crystal & symmetry & theory & result \\
\hline
calcium vanadium oxide CaV$_{3}$O$_{8}$ & No. 12 & DFT-HSE06 & volume 13.4 Å³ per atom \\
vanadium monosulfide & No. 194 & DFT-r2SCAN & shear modulus 66 GPa; Young's modulus 162 GPa \\
zirconium niobium oxide ZrNb$_{2}$O$_{5}$ & No. 148 & DFT-r2SCAN & energy above competing phases 77 meV/atom; cohesive energy 7.04 eV/atom \\
KNbMoO6 & P41 & r²SCAN+rVV10 & density 3.82 g/cm³; energy above competing phases 33 meV/atom; cohesive energy 5.90 eV/atom \\